{"compound": "Ca₂Pb₅Si", "space_group": "P4/mmm", "method": "DFT-PBEsol", "E_f [eV/atom]": -0.2}
{"compound": "Ge₂AsS₂", "space_group": "C2/m", "method": "r2SCAN+D4 with independent particles and HSE06's gap", "polarization-dependent absorption edge shift [eV]": 0.67}